Simulation summary

compound, case, theory, remark, single-layer 2D elastic constant C11 [N/m], single-layer 2D elastic constant C12 [N/m]
bilayer of GaSe-type GaInSe2 (Se-In-Ga-Se from the bottom) on GaSe-type GaInSe2 (Se-Ga-In-Se from the bottom) sliding from AbbA BccB to AbbA CaaC stacking, "stacking listed bottom to top, anions in uppercase", LDA, not checked against measurements, 66.6, 17.5
a parallel bilayer of GaSe sliding from AbbA BccB to AbbA CaaC stacking, "at -2% biaxial strain, sites lettered from the bottom, anions in capitals", r²SCAN+rVV10, not checked against measurements, 94.5, 26.3